Calculated properties

Task: estimate the r²SCAN+rVV10 result for the (110) surface of Sc2OsZn (space group Fm-3m).
Answer: WF 3.92 eV